Simulation summary

the (010) InGa2P3 surface in Imm2 (11.8 Å film) was studied in PBE (remark: doubtful: it includes the strain energy of another functional's geometry), where its specific surface energy equals 0.73 J/m^2.
Within vdW-DF-C09, the (110) surface of ScYN2 in P4/mmm (7.0 Å film) (remark: doubtful: it includes the strain energy of another functional's geometry) is found to have a specific surface energy of 1.38 J/m^2.
Within PET-MAD-S 1.6 (machine-learned potential), the (11-20) CaCuP surface in P63/mmc (6.0 Å film) is found to have a specific surface energy of 1.32 J/m^2.
Within LDA, the (100) surface of BiCuSeO in P4/nmm (3.9 Å film) is found to have a specific surface energy of 0.58 J/m^2.